Relaxed structures from a DFT study of Ta at the Σ11 (332)[1-10] symmetric tilt grain boundary in fcc Cu

They can include metastable forms and reference structures, such as a clean host or a free molecule. Learned potentials proposed many of the starting structures, and made any amorphous part.

A bicrystal and its third vector (Cu247Ta), relaxed in r2SCAN:
248
Lattice="10.1135 0 0 5.0567 11.8591 0.011 0 0.0224 24.1709" pbc="T T T"
Cu 1.264 0.131 0.597
Cu 3.793 0.137 0.597
Cu 6.321 0.137 0.599
Cu 8.849 0.137 0.597
Cu 2.529 2.303 0.658
Cu 5.058 2.305 0.658
Cu 7.585 2.305 0.658
Cu 10.114 2.303 0.658
Cu 3.793 4.408 1.069
Cu 6.321 4.409 1.068
Cu 8.85 4.408 1.069
Cu 11.378 4.406 1.064
Cu 5.059 6.711 1.407
Cu 7.583 6.711 1.407
Cu 10.113 6.71 1.407
Cu 12.642 6.711 1.407
Cu 6.321 8.957 1.482
Cu 8.849 8.955 1.487
Cu 11.378 8.951 1.491
Cu 13.907 8.955 1.487
Cu 5.056 10.936 2.369
Cu 7.587 10.936 2.369
Cu 10.114 10.936 2.369
Cu 12.642 10.936 2.369
Cu 1.265 1.296 2.703
Cu 3.794 1.294 2.71
Cu 6.321 1.295 2.71
Cu 8.848 1.294 2.71
Cu 2.529 3.441 2.989
Cu 5.058 3.444 2.99
Cu 7.584 3.444 2.99
Cu 10.113 3.441 2.989
Cu 3.794 5.646 3.295
Cu 6.321 5.646 3.297
Cu 8.848 5.646 3.295
Cu 11.378 5.643 3.285
Cu 5.059 7.88 3.573
Cu 7.584 7.88 3.573
Cu 10.113 7.879 3.573
Cu 12.643 7.879 3.573
Cu 6.321 9.931 4.191
Cu 8.85 9.93 4.192
Cu 11.378 9.929 4.19
Cu 13.906 9.93 4.192
Cu 2.527 0.217 4.625
Cu 5.058 0.216 4.631
Cu 7.585 0.216 4.631
Cu 10.115 0.218 4.625
Cu 1.265 2.394 4.927
Cu 3.796 2.398 4.93
Cu 6.321 2.398 4.932
Cu 8.847 2.398 4.93
Cu 2.527 4.581 5.204
Cu 5.057 4.586 5.216
Cu 7.586 4.586 5.216
Cu 10.115 4.581 5.204
Cu 3.792 6.781 5.52
Cu 6.321 6.779 5.523
Cu 8.85 6.781 5.52
Cu 11.378 6.778 5.51
Cu 5.057 8.892 6.027
Cu 7.586 8.892 6.027
Cu 10.117 8.891 6.03
Cu 12.639 8.891 6.03
Cu 6.321 10.993 6.553
Cu 8.847 10.993 6.55
Cu 11.378 10.991 6.556
Cu 13.909 10.993 6.55
Cu 2.53 1.326 6.853
Cu 5.059 1.322 6.863
Cu 7.584 1.322 6.863
Cu 10.112 1.326 6.853
Cu 3.795 3.511 7.141
Cu 6.321 3.515 7.146
Cu 8.848 3.511 7.141
Cu 11.378 3.507 7.137
Cu 2.529 5.678 7.421
Cu 5.056 5.694 7.448
Cu 7.587 5.694 7.448
Cu 10.114 5.678 7.421
Cu 11.378 7.844 7.872
Cu 3.8 7.854 7.856
Cu 6.321 7.858 7.86
Cu 8.842 7.854 7.856
Cu 5.062 9.905 8.509
Cu 7.58 9.905 8.509
Cu 10.109 9.896 8.518
Cu 12.647 9.896 8.517
Cu 1.265 0.28 8.775
Cu 3.788 0.276 8.78
Cu 6.321 0.26 8.793
Cu 8.855 0.276 8.78
Cu 2.53 2.478 9.076
Cu 5.066 2.464 9.082
Cu 7.576 2.464 9.082
Cu 10.113 2.478 9.076
Cu 3.813 4.593 9.372
Cu 6.321 4.622 9.38
Cu 8.83 4.593 9.372
Cu 11.378 4.607 9.373
Cu 10.064 6.771 9.638
Cu 12.692 6.771 9.638
Cu 5.072 6.847 9.687
Cu 7.57 6.847 9.687
Cu 3.84 8.826 10.607
Cu 6.321 8.827 10.62
Cu 8.802 8.826 10.607
Ta 11.378 8.706 10.691
Cu 5.066 11.096 10.681
Cu 7.577 11.096 10.681
Cu 10.097 11.085 10.69
Cu 12.659 11.085 10.69
Cu 1.265 1.546 10.998
Cu 6.321 1.544 11.019
Cu 3.788 1.55 11.001
Cu 8.854 1.55 11.001
Cu 5.055 3.644 11.438
Cu 7.587 3.644 11.438
Cu 2.521 3.658 11.434
Cu 10.122 3.658 11.434
Cu 3.804 5.816 11.478
Cu 6.321 5.815 11.487
Cu 8.839 5.816 11.478
Cu 11.378 5.883 11.469
Cu 6.321 11.783 12.694
Cu 8.838 11.785 12.695
Cu 11.378 11.756 12.696
Cu 13.918 11.784 12.695
Cu 5.066 9.605 12.759
Cu 7.576 9.605 12.759
Cu 10.086 9.616 12.814
Cu 12.67 9.616 12.814
Cu 3.786 7.49 13.145
Cu 8.857 7.49 13.145
Cu 6.321 7.486 13.15
Cu 11.378 7.502 13.204
Cu 2.521 5.195 13.488
Cu 5.055 5.187 13.498
Cu 7.588 5.187 13.498
Cu 10.122 5.195 13.489
Cu 1.264 2.949 13.573
Cu 3.791 2.949 13.58
Cu 6.321 2.94 13.583
Cu 8.851 2.95 13.58
Cu 2.526 0.976 14.476
Cu 5.056 0.968 14.47
Cu 7.586 0.968 14.47
Cu 10.116 0.976 14.476
Cu 6.321 10.616 14.806
Cu 8.836 10.626 14.825
Cu 11.378 10.62 14.831
Cu 13.92 10.626 14.825
Cu 5.057 8.461 15.077
Cu 7.585 8.461 15.077
Cu 10.106 8.466 15.111
Cu 12.649 8.465 15.111
Cu 11.378 6.249 15.406
Cu 3.791 6.258 15.382
Cu 6.321 6.258 15.384
Cu 8.852 6.258 15.382
Cu 2.529 4.024 15.663
Cu 5.059 4.023 15.667
Cu 7.584 4.023 15.667
Cu 10.113 4.024 15.663
Cu 1.264 1.978 16.298
Cu 3.794 1.978 16.297
Cu 6.321 1.972 16.296
Cu 8.848 1.978 16.297
Cu 5.063 11.694 16.739
Cu 7.579 11.693 16.739
Cu 10.111 11.689 16.737
Cu 12.645 11.689 16.737
Cu 6.321 9.506 17.024
Cu 8.845 9.507 17.032
Cu 11.378 9.505 17.04
Cu 13.911 9.507 17.032
Cu 5.058 7.319 17.305
Cu 7.585 7.319 17.305
Cu 10.114 7.315 17.315
Cu 12.642 7.315 17.315
Cu 3.793 5.124 17.611
Cu 6.321 5.126 17.611
Cu 8.849 5.124 17.611
Cu 11.378 5.118 17.625
Cu 2.529 3.017 18.132
Cu 5.058 3.017 18.132
Cu 7.584 3.017 18.132
Cu 10.113 3.017 18.132
Cu 1.264 0.917 18.663
Cu 3.793 0.912 18.656
Cu 6.321 0.911 18.656
Cu 8.85 0.912 18.656
Cu 5.058 10.575 18.958
Cu 7.585 10.575 18.958
Cu 10.113 10.574 18.961
Cu 12.643 10.574 18.961
Cu 3.793 8.386 19.238
Cu 6.321 8.387 19.237
Cu 8.849 8.386 19.238
Cu 11.378 8.386 19.245
Cu 5.057 6.209 19.536
Cu 7.585 6.208 19.536
Cu 10.114 6.205 19.539
Cu 12.642 6.205 19.539
Cu 3.793 4.058 19.965
Cu 6.321 4.061 19.964
Cu 8.85 4.058 19.965
Cu 11.378 4.055 19.973
Cu 2.53 2.013 20.605
Cu 5.058 2.013 20.602
Cu 7.584 2.013 20.602
Cu 10.112 2.013 20.605
Cu 6.321 11.633 20.875
Cu 8.849 11.634 20.879
Cu 11.378 11.633 20.875
Cu 13.907 11.634 20.879
Cu 5.056 9.427 21.176
Cu 7.587 9.427 21.176
Cu 10.113 9.427 21.18
Cu 12.642 9.427 21.18
Cu 3.793 7.279 21.462
Cu 6.321 7.281 21.462
Cu 8.849 7.279 21.462
Cu 11.378 7.278 21.464
Cu 2.529 5.059 21.792
Cu 5.056 5.059 21.79
Cu 7.586 5.059 21.79
Cu 10.113 5.059 21.792
Cu 3.794 3.087 22.695
Cu 6.321 3.085 22.691
Cu 8.849 3.086 22.695
Cu 11.378 3.084 22.693
Cu 2.527 0.836 22.764
Cu 5.059 0.836 22.764
Cu 7.584 0.836 22.764
Cu 10.116 0.836 22.764
Cu 6.321 10.384 23.096
Cu 8.848 10.386 23.101
Cu 11.378 10.386 23.1
Cu 13.908 10.386 23.101
Cu 5.056 8.28 23.515
Cu 7.586 8.28 23.515
Cu 10.114 8.281 23.516
Cu 12.642 8.281 23.516
Cu 3.792 6.109 23.571
Cu 6.321 6.109 23.567
Cu 8.85 6.109 23.571
Cu 11.378 6.109 23.569
